Computed values

compound & case & functional & remark & stable charge with the Fermi level at the VBM of amorphous InGaZnO4 [e] & stable charge with the Fermi level at the CBM of amorphous InGaZnO4 [e] \\
\hline
Si vacancy plus added H near the amorphous SiO$_{2}$/amorphous InGaZnO$_{4}$ interface & 1.8 Å into the amorphous SiO2 from interface 1 & TASK & one site in one model; shallow levels aren't counted; the passivant doesn't stay bonded at the defect; the defect moves or rebonds away from this site; includes a wider rearrangement of the stack & 1 & -3 \\